Calculated properties

With a mean-field microkinetic model on optB88-vdW//rev-vdW-DF2 (worse than guessing on published processes), we obtain for thermal ALD of Ir on Ir(100) from Ir(EtCp)(cod), then N2H4 (doses: 10 Pa for 2 s then 100 Pa for 10 s, with 5 s purges, cod: 1,5-cyclooctadiene) (remark: this model missed its lab check; the model has no sink for the precursor's carbon, so any that stays limits growth; self-limited growth) a net Ir growth per cycle (400 °C) of 1.3 atoms/nm².